With r2SCAN+rVV10 with HSE06 band edges, we obtain for a vacant Si site (Vac_{Si}) in SnSiSe3 (P2_1/c) (remark: further charges may be stable) a ZPL for capture of a valence-band hole (initial charge state -4) of 1.12 eV, a relaxation energy for hole capture in charge state -4 of 0.41 eV, a PL peak position for radiative hole capture by the -4 charge state of 0.71 eV and a PL FWHM (300 K, hole capture, initial charge -4) of 0.35 eV. Calculations on a vacant Br site (Vac_{Br}) in C15H12Br2N2O3 (Cc) (Wyckoff position 4a (0.09, 0.27, 0.56)) with r2SCAN+rVV10 with HSE06 band edges yield a ZPL for capture of a valence-band hole (initial charge state -1) of 2.71 eV, a relaxation energy for hole capture in charge state -1 of 0.54 eV, a mean phonon energy ħω for hole capture at q = -1 of 106 meV, a classical hole capture barrier (q = -1) of 2.19 eV, a PL peak position for radiative hole capture by the -1 charge state of 2.17 eV and a PL FWHM (300 K, hole capture, initial charge -1) of 0.57 eV. Calculations on S-site Br (Br_{S}) in KPt2S3 (potassium platinum sulfide) (R-3m) with r2SCAN with HSE06 band edges yield a ZPL for capture of a valence-band hole (initial charge state 0) of 1.20 eV, a relaxation energy for hole capture in charge state 0 of 0.49 eV, a mean phonon energy ħω for hole capture at q = 0 of 23 meV, a lower bound on the Huang–Rhys factor S for hole capture in charge state 0 of 21.7, a classical hole capture barrier (q = 0) of 0.25 eV and a PL peak position for radiative hole capture by the 0 charge state of 0.71 eV. With r2SCAN with HSE06 band edges, we obtain for Sb-site Ge (Ge_{Sb}) in AgSbF6 (Ia-3) (remark: further charges may be stable) an E_ZPL (electron capture, initial charge 0) of 2.28 eV, a lattice relaxation energy for electron capture by the 0 charge state of 1.04 eV, an avg. phonon energy (e⁻ capture at q = 0) of 51 meV, a classical ΔEb for nonradiative electron capture at charge 0 of 0.36 eV, an emission peak energy for radiative electron capture in charge state 0 of 1.23 eV and a PL FWHM (300 K, electron capture, initial charge 0) of 0.63 eV. With r2SCAN with HSE06 band edges, we obtain for O-site F (F_{O}) in lithiowodginite (LiTa3O8) (8f (0.15, 0.05, 0.06)) (remark: further charges may be stable) a ZPL for capture of a valence-band hole (initial charge state 0) of 4.60 eV, a relaxation energy for hole capture in charge state 0 of 1.07 eV, a mean phonon energy ħω for hole capture at q = 0 of 72 meV, a lower bound on the Huang–Rhys factor S for hole capture in charge state 0 of 14.8, a classical hole capture barrier (q = 0) of 2.92 eV and a PL peak position for radiative hole capture by the 0 charge state of 3.53 eV. Calculations on a vacant Be site (Vac_{Be}) in zinc-blende BeS with r2SCAN with HSE06 band edges yield an E_ZPL (electron capture, initial charge -1) of 1.93 eV, a lattice relaxation energy for electron capture by the -1 charge state of 0.39 eV, an avg. phonon energy (e⁻ capture at q = -1) of 68 meV, a S (Huang–Rhys, lower bound) for e⁻ capture at q = -1 of 5.7, a classical ΔEb for nonradiative electron capture at charge -1 of 1.53 eV and an emission peak energy for radiative electron capture in charge state -1 of 1.54 eV. With r2SCAN with HSE06 band edges, we obtain for S vacancy in La3AgSiS7 (P63) (site 6c at 0.12 0.59 0.77) (remark: further charges may be stable) an E_ZPL (electron capture, initial charge +1) of 1.54 eV, a lattice relaxation energy for electron capture by the +1 charge state of 0.82 eV, an avg. phonon energy (e⁻ capture at q = +1) of 33 meV, a S (Huang–Rhys, lower bound) for e⁻ capture at q = +1 of 24.9, a classical ΔEb for nonradiative electron capture at charge +1 of 0.16 eV and an emission peak energy for radiative electron capture in charge state +1 of 0.73 eV. Calculations on O-site N (N_{O}) in Ba2Nb2O7 (barium niobium oxide) (Cmc2_1) (Wyckoff position 4a (0, 0.15, 0.98)) with r2SCAN with HSE06 band edges yield an E_ZPL (electron capture, initial charge 0) of 2.35 eV, a lattice relaxation energy for electron capture by the 0 charge state of 1.35 eV, an avg. phonon energy (e⁻ capture at q = 0) of 52 meV, a S (Huang–Rhys, lower bound) for e⁻ capture at q = 0 of 25.8, a classical ΔEb for nonradiative electron capture at charge 0 of 0.18 eV and an emission peak energy for radiative electron capture in charge state 0 of 1.00 eV. With r2SCAN with HSE06 band edges, we obtain for a vacant Si site (Vac_{Si}) in high-temperature clinoenstatite (MgSiO3) (C2/c) (remark: further charges may be stable) an E_ZPL (electron capture, initial charge -3) of 2.61 eV, a lattice relaxation energy for electron capture by the -3 charge state of 1.25 eV, an avg. phonon energy (e⁻ capture at q = -3) of 85 meV, a S (Huang–Rhys, lower bound) for e⁻ capture at q = -3 of 14.7, a classical ΔEb for nonradiative electron capture at charge -3 of 0.37 eV and an emission peak energy for radiative electron capture in charge state -3 of 1.36 eV. Calculations on antisite Ta on the Sc sublattice (Ta_{Sc}) in wolframite-type ScTaO4 (P2/c) with HSE (remark: further charges may be stable) yield a ZPL for capture of a valence-band hole (initial charge state +1) of 4.56 eV, a relaxation energy for hole capture in charge state +1 of 0.89 eV, a mean phonon energy ħω for hole capture at q = +1 of 91 meV, a lower bound on the Huang–Rhys factor S for hole capture in charge state +1 of 9.8, a classical hole capture barrier (q = +1) of 3.78 eV and a PL peak position for radiative hole capture by the +1 charge state of 3.67 eV. With r2SCAN with HSE06 band edges, we obtain for a vacant Mo site (Vac_{Mo}) in monoclinic double perovskite Sr2CaMoO6 an E_ZPL (electron capture, initial charge +1) of 1.97 eV, a lattice relaxation energy for electron capture by the +1 charge state of 1.00 eV, an avg. phonon energy (e⁻ capture at q = +1) of 54 meV, a classical ΔEb for nonradiative electron capture at charge +1 of 0.24 eV, an emission peak energy for radiative electron capture in charge state +1 of 0.97 eV and a PL FWHM (300 K, electron capture, initial charge +1) of 0.62 eV. Calculations on vanadium-site Si (Si_{V}) in scheelite-type YVO4 with r2SCAN with HSE06 band edges (remark: further charges may be stable) yield an E_ZPL (electron capture, initial charge 0) of 3.12 eV, a lattice relaxation energy for electron capture by the 0 charge state of 1.05 eV, an avg. phonon energy (e⁻ capture at q = 0) of 62 meV, a S (Huang–Rhys, lower bound) for e⁻ capture at q = 0 of 17.1, a classical ΔEb for nonradiative electron capture at charge 0 of 1.02 eV and an emission peak energy for radiative electron capture in charge state 0 of 2.07 eV. With r2SCAN+rVV10 with HSE06 band edges, we obtain for K on La's site in KLaTe2 (R-3m) (remark: further charges may be stable) an E_ZPL (electron capture, initial charge -1) of 1.52 eV, a lattice relaxation energy for electron capture by the -1 charge state of 0.35 eV, an avg. phonon energy (e⁻ capture at q = -1) of 15 meV, a S (Huang–Rhys, lower bound) for e⁻ capture at q = -1 of 22.9, a classical ΔEb for nonradiative electron capture at charge -1 of 0.99 eV and an emission peak energy for radiative electron capture in charge state -1 of 1.17 eV. With r2SCAN with HSE06 band edges, we obtain for vanadium-site Mo (Mo_{V}) in AgZnVO4 (silver zinc vanadium oxide) (I-4) (remark: further charges may be stable) a ZPL for capture of a valence-band hole (initial charge state 0) of 2.85 eV, a relaxation energy for hole capture in charge state 0 of 0.69 eV, a mean phonon energy ħω for hole capture at q = 0 of 84 meV, a lower bound on the Huang–Rhys factor S for hole capture in charge state 0 of 8.2, a classical hole capture barrier (q = 0) of 1.68 eV and a PL peak position for radiative hole capture by the 0 charge state of 2.16 eV. With DD-RSH-CAM, we obtain for Zn-site Li (Li_{Zn}) in SrZnO2 (strontium zinc oxide) (Pnma) (remark: further charges may be stable) an E_ZPL (electron capture, initial charge 0) of 3.78 eV, a lattice relaxation energy for electron capture by the 0 charge state of 1.37 eV, an avg. phonon energy (e⁻ capture at q = 0) of 49 meV, a S (Huang–Rhys, lower bound) for e⁻ capture at q = 0 of 28.1, a classical ΔEb for nonradiative electron capture at charge 0 of 1.07 eV and an emission peak energy for radiative electron capture in charge state 0 of 2.42 eV. Calculations on Bi-site Sn (Sn_{Bi}) in BiInTeS2 (P2_1/m) with r2SCAN+rVV10 with HSE06 band edges (remark: further charges may be stable) yield an E_ZPL (electron capture, initial charge 0) of 0.93 eV, a lattice relaxation energy for electron capture by the 0 charge state of 0.31 eV, an avg. phonon energy (e⁻ capture at q = 0) of 21 meV, a S (Huang–Rhys, lower bound) for e⁻ capture at q = 0 of 14.6, a classical ΔEb for nonradiative electron capture at charge 0 of 0.32 eV and an emission peak energy for radiative electron capture in charge state 0 of 0.62 eV. Calculations on Li-site Gd (Gd_{Li}) in tetragonal LiBO2 with r2SCAN with HSE06 band edges yield a ZPL for capture of a valence-band hole (initial charge state 0) of 6.04 eV, a relaxation energy for hole capture in charge state 0 of 2.03 eV, a mean phonon energy ħω for hole capture at q = 0 of 86 meV, a classical hole capture barrier (q = 0) of 1.99 eV, a PL peak position for radiative hole capture by the 0 charge state of 4.01 eV and a PL FWHM (300 K, hole capture, initial charge 0) of 1.02 eV. Calculations on Sr-site Y (Y_{Sr}) in α-Sr3(PO4)2 (R-3m) (Wyckoff position 3a (0, 0, 0)) with r2SCAN with HSE06 band edges yield a ZPL for capture of a valence-band hole (initial charge state -1) of 5.80 eV, a relaxation energy for hole capture in charge state -1 of 3.04 eV, a mean phonon energy ħω for hole capture at q = -1 of 43 meV, a lower bound on the Huang–Rhys factor S for hole capture in charge state -1 of 70.7, a classical hole capture barrier (q = -1) of 0.63 eV and a PL peak position for radiative hole capture by the -1 charge state of 2.76 eV. With r2SCAN with HSE06 band edges, we obtain for Al-site Ti (Ti_{Al}) in andalusite (Al2SiO5) (4e (0, 0, 0.24)) a ZPL for capture of a valence-band hole (initial charge state 0) of 3.95 eV, a relaxation energy for hole capture in charge state 0 of 1.23 eV, a mean phonon energy ħω for hole capture at q = 0 of 89 meV, a lower bound on the Huang–Rhys factor S for hole capture in charge state 0 of 13.9, a classical hole capture barrier (q = 0) of 1.50 eV and a PL peak position for radiative hole capture by the 0 charge state of 2.72 eV. With r2SCAN+rVV10 with HSE06 band edges, we obtain for antisite S on the Cd sublattice (S_{Cd}) in MgCd4S5 (magnesium cadmium sulfide) (I-4) a ZPL for capture of a valence-band hole (initial charge state -1) of 1.75 eV, a relaxation energy for hole capture in charge state -1 of 0.86 eV, a mean phonon energy ħω for hole capture at q = -1 of 16 meV, a lower bound on the Huang–Rhys factor S for hole capture in charge state -1 of 52.5, a classical hole capture barrier (q = -1) of 0.23 eV and a PL peak position for radiative hole capture by the -1 charge state of 0.89 eV. Calculations on Mg-site Li (Li_{Mg}) in MgZnSeS (P3m1) with r2SCAN with HSE06 band edges (remark: further charges may be stable) yield an E_ZPL (electron capture, initial charge 0) of 2.00 eV, a lattice relaxation energy for electron capture by the 0 charge state of 0.50 eV, an avg. phonon energy (e⁻ capture at q = 0) of 32 meV, a S (Huang–Rhys, lower bound) for e⁻ capture at q = 0 of 15.5, a classical ΔEb for nonradiative electron capture at charge 0 of 1.14 eV and an emission peak energy for radiative electron capture in charge state 0 of 1.51 eV. With r2SCAN+rVV10 with HSE06 band edges, we obtain for Te-site F (F_{Te}) in Ag2Al2TeSe3 (C2) an E_ZPL (electron capture, initial charge 0) of 1.27 eV, a lattice relaxation energy for electron capture by the 0 charge state of 0.36 eV, an avg. phonon energy (e⁻ capture at q = 0) of 30 meV, a S (Huang–Rhys, lower bound) for e⁻ capture at q = 0 of 12.1, a classical ΔEb for nonradiative electron capture at charge 0 of 0.58 eV and an emission peak energy for radiative electron capture in charge state 0 of 0.91 eV. Calculations on a vacant Ca site (Vac_{Ca}) in γ-Ca2SiO4 (Wyckoff position 4a (0, 0, 0)) with r2SCAN with HSE06 band edges (remark: further charges may be stable) yield an E_ZPL (electron capture, initial charge -1) of 3.53 eV, a lattice relaxation energy for electron capture by the -1 charge state of 1.16 eV, an avg. phonon energy (e⁻ capture at q = -1) of 70 meV, a S (Huang–Rhys, lower bound) for e⁻ capture at q = -1 of 16.6, a classical ΔEb for nonradiative electron capture at charge -1 of 1.20 eV and an emission peak energy for radiative electron capture in charge state -1 of 2.36 eV. Calculations on a vacant Zn site (Va_{Zn}) in brannerite-type ZnV2O6 with HSE yield an E_ZPL (electron capture, initial charge +3) of 3.14 eV, a lattice relaxation energy for electron capture by the +3 charge state of 1.74 eV, an avg. phonon energy (e⁻ capture at q = +3) of 49 meV, a S (Huang–Rhys, lower bound) for e⁻ capture at q = +3 of 35.3, a classical ΔEb for nonradiative electron capture at charge +3 of 0.28 eV and an emission peak energy for radiative electron capture in charge state +3 of 1.40 eV.